First-principles data

F⁻-induced Si–O bond scission in Si(CH₃)₂(OH)–OSi(OH)₃ (low-k SiCOH cluster model) in aqueous solution (3 additional explicit water molecules, 1 M etchant, associative mechanism) was studied in LC-ωPBE-D3(BJ)/SMD//B3LYP-D4 (remark: this method missed its lab check; no saddle was found, so a constrained structure stands in for it; in ωB97M-V/SMD it lies below a neighboring minimum, so is no barrier from that side), where its Gibbs energy of activation Δ‡G for TS1 measured from the isolated reactants (formation of the Si-F bond, 25 °C) equals 63.3 kJ/mol.